- surface dissociation step AlFI$_3$* + * → AlFI$_2$* + I* on Al/Rh-terminated RhAl(110): rev-vdW-DF2 (remark: this method missed its lab check; an adsorbate has partly split; the barrier may be too low, as DFT didn't follow the whole path) transition-state energy relative to the adsorbed reactant 0.18 eV
- the gas-phase dissociation SnH(NMe2) → SnH + NMe2: PBE0-D3(BJ)//ωB97X-D3(BJ) (remark: not checked against measurements) dissociation energy at 0 K 2.60 eV
- titanium-doped R3m InGaZnO$_4$ with a dopant concentration of 3.1×10²¹ cm⁻³ (25% of the indium sites), crystal with Ga and Zn in separate layers, periodic array of neutral dopants, at the undoped r2SCAN lattice, no spin-orbit coupling: TASK on r2SCAN geometries (remark: the same calculation in HSE06 missed its lab check; dopant states pin the Fermi level, so the carrier count is an estimate) Fermi energy E$_F$ above the valence-band maximum (VBM) 3.269 eV, shift of the absorption edge to higher energy 0.602 eV
- CH3N(C)CH2CNCH* → CH3N(C)CH2CNC* + H* on Ni(111): rev-vdW-DF2 C-H bond length in the transition state (breaking bond) 1.70 angstrom, TS imaginary mode frequency with a frozen slab (absolute value) 729 cm⁻¹, net Bader charge on the adsorbate in the activated complex -0.88 e, ZPE correction to E$_a$,fwd -0.12 eV
- reaction Ta(N(CH3)2)(NH3)* → Ta(N(CH3)2)(NH2)* + H* on N-terminated ε-TaN(10-11): rev-vdW-DF2 N-H bond length in the transition state (breaking bond) 1.40 angstrom, TS imaginary mode frequency with a frozen slab (absolute value) 1293 cm⁻¹, net Bader charge on the adsorbate in the activated complex 0.61 e, ZPE correction to E$_a$,fwd -0.19 eV
- wurtzite gallium nitride in P6$_3$mc, No. 186, Ca–vacancy pair moving on the Ga sublattice, path: the lowest for long-range travel within one plane, charge -4: PBEsol (remark: the pair may not be bound; a rival form or path lies close; not checked against measurements) volume of migration, defined as +∂E$_m$/∂p -2.8 Å3, dE_m/dε for in-plane biaxial strain, (001) plane (ε > 0 in tension) 39 meV/%, min. dE_m/dε over orientations (uniaxial stress ∥ [100], tensile ε > 0) -65 meV/%, maximum strain derivative of the migration barrier over orientations, uniaxial stress along [100] (tensile strain positive) 115 meV/%
- rutile TiO2 with 1 Ba for Ti and 2 F for O in 8 formula units, lowest arrangement found, stress-free, space group Imm2, the ideal rutile cell's axes a ≤ b: PBEsol (remark: the same calculation in PBEsol on the r2SCAN+rVV10 structure missed its lab check; the rutile cell is partly reconstructed) electronic contribution to the permittivity along a 5.33, electronic dielectric constant ε$_∞$ along b 5.33, high-frequency dielectric constant along c 5.57
- bare Ir(111), Cl atom (bonded to Al, and to Ir of the surface) of intact adsorbed AlMeCl2, coverage 0.98 per nm²: RPBE ΔSCF on r2SCAN+rVV10 geometries (remark: not checked against measurements) core-level Cl 2p3/2 binding-energy shift (relative to Cl bonded to Al in gaseous AlMeCl2, after adding the adsorbate-free surface's work function) -1.90 eV
- InGaZnO$_4$ in the amorphous phase, Ga atom (with a share of the trapped electrons; neighbours O at 1.94, 1.94, 1.96 and 2.03 Å; nearest metal Ga at 2.49 Å; 2.66 Å from the defect) at an O vacancy holding one H (charge -1; as H on metal; the missing O was bonded to 2 Ga and 1 Zn; nearest metals Ga at 1.9 Å, Zn at 2.1 Å, Ga at 2.7 Å, Ga at 3.1 Å and Zn at 3.4 Å): LAK ΔSCF on r2SCAN geometries (remark: not checked against measurements; a learned potential made the glass; it may ionize in a larger cell; metals trap two of the electrons, and in HSE06 such forms are almost never as stable as charge +1; without the cell's charged background, about 0.2 eV higher per unit of positive charge) gallium 2p core-level binding energy minus its mean value in the film without defects -0.83 eV
- SiClI$_2$_ad → SiI$_2$_ad + Cl_ad on TiSi$_2$(021) (C49 phase, Si termination, axes b > c > a): harmonic transition-state theory on RPBE//rev-vdW-DF2 (remark: an adsorbate has partly split; the barrier may be far too high, as the path may not begin at the reactant's lowest pose) log10 of the reverse reaction rate per site in s⁻¹ at unit coverages and 300 °C 3.5
- intermediate in the aqueous oxidation of the Ge-Si bond of GeH-Si at a corner of a ten-atom cage cut from silicon and capped with H, as on a (111) face, with Si elsewhere (a cluster model of SiGe) by peracetic acid, 3 further explicit waters, etchant at 1 mol/L, multistep oxidation; at this point: with the bond whole: ωB97M-V/SMD//B3LYP-D4 Wiberg index of the scissile Ge–Si bond to the leaving group 0.92, intrinsic atomic orbital partial charge on the central germanium atom -0.13 e, q$_{IAO}$(leaving Si) 0.51 e
- zinc blende boron nitride, B self-interstitial (B$_\text{i}$), charge 0, spin 1/2, about C2v symmetry, nucleus: N with 3 B at 1.28 to 1.43 Å, with the most spin: PBEsol on HSE06 geometries isotropic ¹⁴N hfcc 9.94 MHz, b(¹⁴N) in A∥ = a + 2b 25.2 MHz, C$_Q$(¹⁴N) -2.31 MHz, atomic spin population (Voronoi partitioning) 0.419 electrons
- Cu2Al3 in P-3m1, Cu on Al's site paired with one Al vacancy: PBEsol (remark: the same calculation in r2SCAN missed its lab check on diffusion in compounds; its lowest form is Cu vacancy plus 2 × Cu on Al's site) defect formation energy (effective), E$_f$^eff, for the on-stoichiometry crystal at 300 °C 0.24 eV
- the reaction CH3CHC* → CH2CHC* + H* on Al3Ta(110): non-spin-polarized r2SCAN+rVV10//rev-vdW-DF2 (remark: the same calculation in rev-vdW-DF2 missed its lab check; these minima needn't be the lowest) forward barrier height from the neighboring reactant-side minimum to the saddle point 1.446 eV, reverse activation barrier from the local minimum immediately after the transition state 0.285 eV
- surface reaction C$_2$H$_6$_ads → C$_2$H$_5$_ads + H_ads on single-crystal Cu(111): harmonic transition-state theory on optB88-vdW//rev-vdW-DF2 (remark: the same calculation in rev-vdW-DF2 missed its lab check on barriers) log10 of the forward rate constant in s⁻¹ at 200 °C -3.6, log10 of the forward rate constant in s⁻¹ at 300 °C -1.0, log10 of the forward rate constant in s⁻¹ at 400 °C 0.8, log10 of the reverse reaction rate per site in s⁻¹ at unit coverages and 300 °C 8.4, log10 γ at 300 °C, γ = reaction probability per gas-surface collision -12.5
- gaseous WCp(CO)2, name: dicarbonyl(cyclopentadienyl)tungsten: ωB97M-V without VV10//ωB97X-D3(BJ) (remark: not checked against measurements; a ground state's spin is unsure) mean static electronic polarisability 18.6 Å3
- OH-terminated amorphous SiO$_2$ (4.1 OH nm⁻²), reaction O-H* + MoCl5 → O-MoCl4* + HCl at a full inhibitor layer of butyl(dimethylamino)dimethylsilane (bound by SiMe2(nBu)(NMe2) + H* → SiC6H15* + C2H7N; 2.1 per nm²), less one molecule per cell,, 1.45 nm² cell: r2SCAN+rVV10 (remark: not checked against measurements; one patch of a glass that a learned potential made; the slab has a lower form) transition-state energy relative to the separated reactants -0.01 eV, E$_{TS}$ − E$_{IS}$, with the adsorbed state as initial state (IS) 0.66 eV, E$_{TS}$(inhibited) − E$_{TS}$(uninhibited), each at its best site 0.40 eV, reaction energy from the separated reactants to the adsorbed products -0.61 eV, reaction energy between isolated reactants and isolated products -0.25 eV
- SiClF$_3$ adsorption on Ru/Si-terminated CsCl-type RuSi(110): rev-vdW-DF2 (remark: this method missed its lab check) adsorbate binding energy (negative = attractive) -0.26 eV, formation energy with HF(g), SiH$_4$(g), HCl(g) and H$_2$(g) as reference species -4.90 eV
- gaseous WOI: ωB97M-V//PBE0-D3(BJ) energy of the broken-symmetry doublet relative to the quartet 48.2 kJ/mol
- beta-Ga$_2$O$_3$ (C2/m) containing 1.6×10²¹ lanthanum atoms per cubic centimeter in place of 4.17% of its gallium atoms, periodic array of neutral dopants, site beside 6 O, at the undoped r2SCAN lattice, site symmetry m, no spin-orbit coupling: LAK on r2SCAN geometries (remark: the same calculation in HSE06 missed its lab check; other states lie between the host-like edges) calculated E$_g$(doped) − E$_g$(undoped), taken between host-like band edges 0.185 eV
- non-crystalline In-Ga oxide of metal composition In:Ga = 3:1, In atom (with a share of the trapped electrons; neighbours O at 2.16, 2.26, 2.29 and 2.44 Å; nearest metal Ga at 2.71 Å; 1.89 Å from the defect) at an O vacancy (charge 0; the missing O was bonded to 1 In and 2 Ga; nearest metals Ga at 1.5 Å, In at 1.9 Å, Ga at 2.4 Å, Ga at 2.7 Å and Ga at 3.5 Å): HSE06 on r2SCAN geometries (remark: such values missed their lab check, which had only other elements; a learned potential made the glass) ¹¹⁵In quadrupolar coupling constant C_Q -257 MHz, asymmetry parameter of the nuclear quadrupole interaction 0.83
- Au in Fm-3m, in shear on (001) along [110], other stresses relaxed: r2SCAN (remark: past the first instability in r2SCAN) effective elastic constant of the slowest sound wave at shear strain γ = 10.5% -3.7 GPa
- a-In–Ga–Zn–O with cation ratio In:Ga:Zn = 1:3:2, O atom (bonded to 2 In and 2 Zn; 3.68 Å from the defect) at interstitial H (charge +1; as a hydroxyl; nearest metals Ga at 2.5 Å, Zn at 2.6 Å, Zn at 2.6 Å, Zn at 2.7 Å and Zn at 2.7 Å): r2SCAN (remark: such values missed their lab check; a learned potential made the glass) C_Q(¹⁷O) 2.53 MHz, asymmetry parameter of the nuclear quadrupole interaction 0.75
- gaseous AsHBr2⁻, doublet, anion of: dibromoarsine: ωB97X-D3(BJ) zero-point energy 0.220 eV
- rutile-type TiO$_2$ with 1 Sc and 1 Ta substituted on the Ti sublattice per 16-formula-unit cell, lowest arrangement found, stress-free, space group Fmm2, the ideal rutile cell's axes a ≤ b, single domain at 0 K and fixed strain: r2SCAN+rVV10 with PBEsol's Born charges and ε∞ (remark: this method missed its lab check; a very soft mode makes the permittivity uncertain along one axis; functionals disagree over twofold along one direction; functionals disagree on how polar it is; the cell is polar, so this may be a frozen ferroelectric's response; its symmetry isn't settled; undoped rutile TiO2 comes out much too soft) average static dielectric constant 1940, zero-frequency relative permittivity along a 2510, static dielectric tensor component ε$_{bb}$ 2510, c-axis static dielectric constant 790
- otherwise H-covered Si(001)-2×1 with rebonded SB steps, reaction AsH3(g) → AsH2* + H* (dissociative adsorption) at two neighbouring rebonded atoms at a step's foot (bare Si and bare Si), 4.73 nm² cell: r2SCAN+rVV10 length of the newly formed As-Si bond in the product 2.38 angstrom, length of the newly formed H-Si bond in the product 1.49 angstrom
- a-In–Ga–Zn–O with cation ratio In:Ga:Zn = 2:3:1, In atom (neighbours O at 2.07, 2.08, 2.11, 2.14 and 2.19 Å; nearest metal Ga at 3.14 Å; 5.97 Å from the defect) at an O vacancy holding one H (charge 0; as H on metal; the missing O was bonded to 1 In and 2 Ga; nearest metals In at 2.0 Å, Zn at 2.2 Å, In at 3.1 Å, Ga at 3.2 Å and Ga at 3.2 Å): LAK on r2SCAN geometries (remark: a learned potential made the glass; this form is never the stable one in HSE06) integrated s spin density within the atom's PAW sphere 0.001 electrons, p spin population ρ$_p$ inside the atom's PAW sphere -0.002 electrons, n$_d$↑ − n$_d$↓ in the atom's PAW sphere -0.001 electrons
- (001)Si/Si$_3$N$_4$ structure, Si atom (bonded to 4 Si at 2.32 to 2.37 Å; 3.2 Å from the defect's centre; 7.9 Å into the Si from the interface) at interstitial H (charge +1; 8.3 Å into the Si from the interface) in a stack: HSE06 (remark: one small model of the interface) ground-state intrinsic atomic orbital (IAO) charge on the silicon atom -0.01 e
- adsorbed ZnF$_2$ on Rh(111): RPBE//rev-vdW-DF2 (remark: the same calculation in rev-vdW-DF2 missed its lab check on binding energies; some starts fell apart, so it may be short-lived) harmonic Gibbs free energy of adsorption at 10 Pa and 200 °C 0.38 eV, harmonic Gibbs free energy of adsorption at 10 Pa and 300 °C 0.59 eV, harmonic Gibbs free energy of adsorption at 10 Pa and 400 °C 0.80 eV
- amorphous hydrogenated silicon nitride (SiN:H) with 20 atomic percent hydrogen (simulation cell Si$_{44}$N$_{62}$H$_{26}$), reaction Si-H + HBr → Si-Br + H2 of one molecule with one Si-H bond, at one 1.48 Å bond picked as typical, with the attacked Si bonded to 1 H and 3 N, and the leaving H to 1 Si: transition-state theory on r2SCAN+rVV10 (remark: not checked against measurements; the glass is a bond-switching model; no tunnelling or back reaction) log10 prefactor (s⁻¹, incl. ZPE term, 900 °C) 12.5
- gas-phase reaction Cr(CO)5(SMe2) → Cr(CO)4(SMe2) + CO: PBE0-D3(BJ) (remark: this method missed its lab check) bond strength as the dissociation enthalpy at T = 298 K 164.3 kJ mol⁻¹, entropy of reaction at 298 K and 1 bar 162 J/(mol K)
- a-In–Ga–Zn–O with cation ratio In:Ga:Zn = 4:2:3, Ga atom (bonded to 5 O; 3.56 Å from the defect) at an O vacancy holding one H (charge +1; as H on metal; the missing O was bonded to 2 In and 2 Zn; nearest metals In at 2.0 Å, Zn at 2.2 Å, In at 2.3 Å, Zn at 2.6 Å and In at 3.4 Å): r2SCAN (remark: such values missed their lab check; a learned potential made the glass) C_Q(⁷¹Ga) 14.1 MHz, asymmetry parameter of the nuclear quadrupole interaction 0.23